DFT results

WNi₂ in P6/mmm, no. 191 / DFT-r2SCAN / elastic constant C13 137.9 GPa / elastic constant C33 584.6 GPa / elastic constant C44 64.93 GPa / Poisson's ratio (Hill average) 0.333 / longitudinal speed of sound in a polycrystal 5.479 km/s / transverse speed of sound in a polycrystal 2.743 km/s
MgCd₂C₃N₆ in C2/m, no. 12 / PET-OMAD-S (machine-learned potential) / transverse speed of sound in a polycrystal 2.446 km/s / elastic Debye temperature 356.5 K
Ru₃Ni in P6̄m2, no. 187 / DFT (LDA) / calculated band gap 0.00 eV
In₃GaSe₂S₂ in R3m, no. 160, external pressure of 4.5 GPa / HSE06+D3(BJ) / calculated band gap 1.55 eV